Computed values

crystal  space group  system  method  remark  result
Hf₀.₅Zr₀.₅O₂ in the polar orthorhombic (Pca2₁) phase with anion-site N (3.12%) and compensating vacancies on 1.56% of the O sites  -  (001) thin film under +2% biaxial strain, one quasirandom Hf₁₆Zr₁₆O₆₁N₂ supercell  DFT (LDA)  not checked against measurements  unit-cell dimension a 5.298 Å; lattice constant b 5.099 Å; lattice parameter c 4.968 Å
Sr-deficient perovskite SrTiO₃ with 1 Sr-site vacancy and 2 Sr-site La per 8 f.u.  -  minimum-energy configuration among those sampled, fully optimized, P4̄m2 symmetry, a ≤ b ≤ c in pseudocubic notation  DFT (LDA)  not checked against measurements  length of lattice vector a 3.836 Å; lattice parameter b 3.836 Å; c 3.860 Å; V per formula unit 56.82 Å³; average bond angle at the anions bridging octahedra 167.8 deg
strontium- and germanium-codoped wurtzite GaN, with 12.5% and 12.5% of cation sites occupied, respectively  -  cell and ions relaxed to zero stress, single Ga₃₆Sr₆Ge₆N₄₈ SQS cell  DFT (LDA)  not checked against measurements  unit-cell dimension a 3.244 Å; lattice parameter c 5.250 Å
wurtzite GaN with Y on 33.3% of the cation sites  -  (0001) film at -2% biaxial strain, one quasi-random Ga32Y16N48 cell  DFT-PBEsol  not checked against measurements  unit-cell dimension a 3.329 Å; lattice parameter c 5.411 Å
Si-doped layered hexagonal GaN with charge-compensating cation vacancies (Si on 12.5%, vacancies on 4.17% of cation sites), layers held flat  -  cell and ions relaxed to zero stress, single Ga₄₀Si₆N₄₈ SQS cell  DFT (LDA)  not checked against measurements  unit-cell dimension a 3.239 Å; lattice parameter c 4.647 Å
lithium- and boron-codoped wurtzite ZnO, with 16.7% and 16.7% of cation sites occupied, respectively  -  cell and ions relaxed to zero stress, single Zn₃₂Li₈B₈O₄₈ SQS cell  r2SCAN+rVV10  not checked against measurements  unit-cell dimension a 3.132 Å; lattice parameter c 5.000 Å
sphalerite-type AlN with Mg and Zr occupying 4.17% and 4.17% of the cation sublattice, respectively  -  cell and ions relaxed to zero stress, single Al₄₄Mg₂Zr₂N₄₈ SQS cell  DFT (LDA)  not checked against measurements  unit-cell dimension a 4.380 Å
Al₀.₆₇Sc₀.₃₃N with 2.08% cation-site La doping in the layered-hexagonal (h-BN-type) phase, layers held planar  -  cell and ions relaxed to zero stress, single Al₃₁Sc₁₆LaN₄₈ SQS cell  DFT-PBEsol  not checked against measurements  unit-cell dimension a 3.457 Å; lattice parameter c 4.297 Å
layered hexagonal (held flat) GaN with Mg on 4.17% of the cation sites and Ti on 4.17% of the cation sites  -  stress-free, one quasi-random Ga44Mg2Ti2N48 cell  DFT-PBEsol  not checked against measurements  unit-cell dimension a 3.323 Å; lattice parameter c 4.678 Å
sphalerite-type Ga₀.₇₅Sc₀.₂₅N with La occupying 16.7% of the cation sublattice  -  cell and ions relaxed to zero stress, single Ga₂₈Sc₁₂La₈N₄₈ SQS cell  r2SCAN+rVV10  not checked against measurements  unit-cell dimension a 4.745 Å
sphalerite-type AlN with Dy occupying 33.3% of the cation sublattice  -  cell and ions relaxed to zero stress, single Al₃₂Dy₁₆N₄₈ SQS cell  r2SCAN+rVV10  not checked against measurements  unit-cell dimension a 4.651 Å
hexagonal Au1 Ga1 Hf1  #187  -  DFT-r2SCAN  -  length of lattice vector a 4.324 Å; c 6.716 Å
magnesium- and tungsten-codoped wurtzite AlN, with 37.5% and 12.5% of cation sites occupied, respectively  -  cell and ions relaxed to zero stress, single Al₂₄Mg₁₈W₆N₄₈ SQS cell  DFT-HSE06  not checked against measurements  unit-cell dimension a 3.271 Å; lattice parameter c 5.009 Å
rocksalt (RS) Al₀.₆₇Sc₀.₃₃N supercell with substitutional doping of 8.33 Be per 100 cations and 8.33 O per 100 anions  -  cell and ions relaxed to zero stress, single Al₂₈Sc₁₆Be₄N₄₄O₄ SQS cell  DFT (LDA)  not checked against measurements  unit-cell dimension a 4.171 Å
sphalerite-type AlN with Ca and Si occupying 4.17% and 4.17% of the cation sublattice, respectively  -  cell and ions relaxed to zero stress, single Al₄₄Ca₂Si₂N₄₈ SQS cell  DFT-r2SCAN  not checked against measurements  unit-cell dimension a 4.396 Å
magnesium-doped ZrO₂ in the polar Pca2_1 phase, Mg on 6.25% of cation sites with compensating V_O on 3.12% of O sites  -  (001) thin film under 0% biaxial strain, one quasirandom Zr₃₀Mg₂O₆₂ supercell  r2SCAN+rVV10  not checked against measurements; the polar phase is strongly distorted  unit-cell dimension a 5.239 Å; lattice constant b 5.067 Å; lattice parameter c 5.093 Å
anatase polymorph of TiO₂ with 1 Lu and 1 Ta incorporated substitutionally at Ti sites for every 8 formula units  -  most stable of the configurations tested, unstressed P4̄ structure, axes as in ideal anatase with a ≤ b  DFT (LDA)  not checked against measurements  length of lattice vector a 3.791 Å; lattice parameter b 3.791 Å; c 9.741 Å; V per formula unit 35.00 Å³
layered hexagonal (held flat) Al0.67Sc0.33N with Lu on 16.7% of the cation sites  -  stress-free, one quasi-random Al24Sc16Lu8N48 cell  r2SCAN+rVV10  not checked against measurements  unit-cell dimension a 3.520 Å; lattice parameter c 4.430 Å
wurtzite Ga₀.₇₅Sc₀.₂₅N alloyed with Gd at 8.33% of the cation sites  -  cell and ions relaxed to zero stress, single Ga₃₂Sc₁₂Gd₄N₄₈ SQS cell  DFT (LDA)  not checked against measurements  unit-cell dimension a 3.300 Å; lattice parameter c 5.161 Å
wurtzite Al₀.₉₁₇Mg₀.₀₄₂Zr₀.₀₄₂N, 180° domain wall, (112̄0) wall plane  -  inversion domain boundary of armchair type, one random atomic arrangement on 240 sites, no configurational averaging  r2SCAN+rVV10  -  single-domain lattice parameter a 3.136 Å; unit-cell parameter c in the single-domain state 4.998 Å
rutile TiO₂ supercell (8 formula units) with 1 Bi substituting for Ti and 1 F for O  -  lowest-energy arrangement identified, zero stress, space group Cm (No. 8), axes of the ideal rutile cell with a ≤ b  DFT-PBEsol  not checked against measurements  length of lattice vector a 4.847 Å; lattice parameter b 4.847 Å; c 2.995 Å; V per formula unit 34.97 Å³; max(abs(α − 90°), abs(β − 90°), abs(γ − 90°)) 6.3 deg
sphalerite-type ZnO with Be occupying 33.3% of the cation sublattice  -  cell and ions relaxed to zero stress, single Zn₃₂Be₁₆O₄₈ SQS cell  DFT-PBEsol  not checked against measurements  unit-cell dimension a 4.289 Å
anatase TiO₂ co-doped with 2 Ta on Ti and 2 N on O sites per 8 formula units  -  stress-free P2221 structure, lowest-energy arrangement identified, parent anatase axes, a ≤ b  r2SCAN+rVV10  not checked against measurements  length of lattice vector a 3.816 Å; lattice parameter b 3.816 Å; c 9.688 Å; V per formula unit 35.28 Å³; max(abs(α − 90°), abs(β − 90°), abs(γ − 90°)) 0.1 deg
wurtzite Al₀.₇₅₀Ga₀.₂₅₀N, 180° domain wall, (101̄0) wall plane  -  zigzag inversion domain wall IDB*, one random distribution of the alloying elements, 216 sites in the model  r2SCAN+rVV10  -  single-domain lattice parameter a 3.121 Å; unit-cell parameter c in the single-domain state 5.031 Å
AlN with 33.3% cation-site In doping in the layered-hexagonal (h-BN-type) phase, layers held planar  -  Al₃₂In₁₆N₄₈ SQS supercell, one configuration, coherent with wurtzite (0001) at +2% biaxial strain  DFT-PBEsol  not checked against measurements  unit-cell dimension a 3.311 Å; lattice parameter c 4.733 Å
aluminum-doped HfO₂ in the polar Pca2_1 phase, Al on 6.25% of cation sites with compensating V_O on 1.56% of O sites  -  (111) thin film under 0% biaxial strain, one quasirandom Hf₃₀Al₂O₆₃ supercell  DFT (LDA)  not checked against measurements  unit-cell dimension a 5.167 Å; lattice constant b 4.961 Å; lattice parameter c 4.976 Å
zinc blende Al0.75Sc0.25N with Y on 8.33% of the cation sites  -  stress-free, one quasi-random Al32Sc12Y4N48 cell  DFT-PBEsol  not checked against measurements  unit-cell dimension a 4.562 Å
calcium- and titanium-codoped wurtzite AlN, with 16.7% and 16.7% of cation sites occupied, respectively  -  (0001) thin film under -3% biaxial strain, one quasirandom Al₃₂Ca₈Ti₈N₄₈ supercell  r2SCAN+rVV10  not checked against measurements  unit-cell dimension a 3.152 Å; lattice parameter c 5.236 Å
GaN with 16.7% cation-site B doping in the layered-hexagonal (h-BN-type) phase, layers held planar  -  Ga₄₀B₈N₄₈ SQS supercell, one configuration, coherent with wurtzite (0001) at +3% biaxial strain  r2SCAN+rVV10  not checked against measurements  unit-cell dimension a 3.162 Å; lattice parameter c 5.030 Å
perovskite BaTiO3 with 1 Y for Ti and 1 Nb for Ti in 8 formula units  -  lowest arrangement found, stress-free, space group Cm, pseudocubic axes a ≤ b ≤ c  DFT (LDA)  not checked against measurements  length of lattice vector a 3.995 Å; lattice parameter b 3.995 Å; c 4.068 Å; V per formula unit 64.92 Å³; average bond angle at the anions bridging octahedra 172.1 deg; max(abs(α − 90°), abs(β − 90°), abs(γ − 90°)) 0.2 deg
ZrO₂ (polar orthorhombic, No. 29) doped with La and Nb on 6.25% and 6.25% of the cation sites respectively  -  (001) thin film under 0% biaxial strain, one quasirandom Zr₂₈La₂Nb₂O₆₄ supercell  r2SCAN+rVV10  not checked against measurements  unit-cell dimension a 5.293 Å; lattice constant b 5.097 Å; lattice parameter c 5.117 Å
rock salt GaN with In on 8.33% of the cation sites  -  stress-free, one quasi-random Ga44In4N48 cell  DFT (LDA)  not checked against measurements  unit-cell dimension a 4.224 Å